Simulation summary

Task: estimate the HSE06 result for Ca on Hf's site next to La on Hf's site in monoclinic HfO2 in P21/c (remark: the host may rearrange around Ca_Hf–La_Hf(0)).
Answer: net spin moment at charge 0 1 μB